{"compound": "Sr2PtNiO6", "space_group": "R-3", "system": "(11-20) surface, 8.3 Å film", "method": "HSE", "remark": "doubtful", "electron affinity [eV]": 6.02}
{"compound": "Li5CuO4", "space_group": "C2/m", "system": "(100) surface, film thickness 4.5 Å", "method": "r²SCAN", "electron affinity [eV]": 4.38}
{"compound": "SrGe2As2", "system": "Vac_Sr^{0} center in a sheet, 35-atom host supercell", "method": "HSEsol", "electron affinity [eV]": 4.79}
{"compound": "SrAg2Te2", "space_group": "P-3m1", "system": "(11-20) surface, 13.9 Å film", "method": "r²SCAN", "electron affinity [eV]": 2.97}
{"compound": "cesium uranate", "space_group": "I4/mmm", "system": "(100) surface, film thickness 8.7 Å", "method": "r2SCAN+D3(BJ)-ATM", "electron affinity [eV]": 2.02}
{"compound": "B4PAsSb2", "space_group": "R3m", "system": "(11-20) surface, film thickness 7.0 Å", "method": "LDA", "electron affinity [eV]": 4.85}
{"compound": "SrAsH", "space_group": "P21/m", "system": "(110) surface, film thickness 15.8 Å", "method": "r²SCAN", "electron affinity [eV]": 2.66}
{"compound": "CrGaSe3", "space_group": "Cmc21", "system": "two-dimensional crystal, 2L", "method": "SOGGA", "electron affinity [eV]": 4.89}